Computed values

We ran DFT-r2SCAN on Cr2Zn2K2O7 (#34) and found that its calculated band gap on the k-point mesh, which may exceed the true gap (0 if below 0.1 eV) is 1.21 eV.